First-principles data

Within r2SCAN, CsZr3ON3 (space group Pmn21) is found to have an energy of formation of -1.9 eV per atom.
PdPt2Au2 (space group C2/m) was studied in r2SCAN, where its energy of formation equals 0.0 eV per atom.
Within r2SCAN, AuGa (space group P63/mmc) (non-spin-polarized) is found to have an energy of formation of -0.1 eV per atom.
K8Pb8O11 (space group P2) (non-spin-polarized) was studied in r2SCAN, where its energy of formation equals -1.3 eV per atom.
post-titanite CaGe2O5 was studied in SCAN, where its energy of formation equals -2.3 eV per atom.
Within r2SCAN, Al28SiC20 (space group R3) is found to have an energy of formation of -0.1 eV per atom.
BaZr4Tc3As (space group P4/nmm) was studied in r2SCAN, where its energy of formation equals -0.6 eV per atom.
Within r2SCAN, Sc2CO (space group Fd-3m) is found to have an energy of formation of -2.1 eV per atom.
ScClF2 (space group C2/m) was studied in HSE06+D3, where its energy of formation equals -3.5 eV per atom.
Fe4GaB4 (space group P-4m2) was studied in r2SCAN, where its energy of formation equals -0.2 eV per atom.
Within vdW-DF-cx, Bi4GeS7 (space group P21/m) is found to have an energy of formation of -0.4 eV per atom.
Within r2SCAN, ZrAs2 (space group P4/nmm) is found to have an energy of formation of -0.9 eV per atom.
Th3As2Se (space group Immm) was studied in PBEsol, where its energy of formation equals -1.5 eV per atom.
Zn2(CO3)(OH)2 (space group P21/c) was studied in r2SCAN, where its energy of formation equals -1.4 eV per atom.
Within r²SCANh, Rb2HgH4 (space group Pnma) is found to have an energy of formation of -0.2 eV per atom.
Mn5Sc3Ti4O16 (space group Pm) was studied in r2SCAN, where its energy of formation equals -2.9 eV per atom.
MoHg7P13 (space group P-3) was studied in r²SCAN+rVV10, where its energy of formation equals 0.1 eV per atom.
Within r2SCAN, Ni3Pt4 (space group R3) is found to have an energy of formation of -0.1 eV per atom.
Tl2Sr2TiNb2O10 (space group Fmm2) was studied in r2SCAN, where its energy of formation equals -2.8 eV per atom.
Within r2SCAN, ordered ReSe1.5S0.5 (space group P-1) is found to have an energy of formation of -0.5 eV per atom.
Li2Ba2AgAsTe2 (space group P-3m1) was studied in r²SCAN+rVV10, where its energy of formation equals -1.3 eV per atom.
Within r2SCAN, W7N8 (space group Ama2) is found to have an energy of formation of -0.2 eV per atom.
TiMnCo2Sb2 (space group I-42d) was studied in r2SCAN, where its energy of formation equals -0.4 eV per atom.
Within r2SCAN, ScPd4In3 (space group Im-3m) is found to have an energy of formation of -0.7 eV per atom.
Within r2SCAN, Si15O8N14 (space group Pc) is found to have an energy of formation of -1.8 eV per atom.
Within r2SCAN, BiNb2O6 (space group C2/c) is found to have an energy of formation of -2.4 eV per atom.
Within r2SCAN, Nb2MoGe (space group P42/mmc) is found to have an energy of formation of -0.3 eV per atom.
Within r2SCAN, ordered In0.5Ga0.25Al0.25N (space group I-4) is found to have an energy of formation of -0.6 eV per atom.
Within r2SCAN, Sr8Ca7CuO16 (space group P1) is found to have an energy of formation of -2.9 eV per atom.
Within r2SCAN, BaTi2As2O (space group P4/mmm) is found to have an energy of formation of -1.8 eV per atom.
Ba8BiZn4W3O24 (space group Pm-3m) was studied in r2SCAN, where its energy of formation equals -2.5 eV per atom.
Within HSE06, La11AuNb4O28 (space group P1) is found to have an energy of formation of -3.2 eV per atom.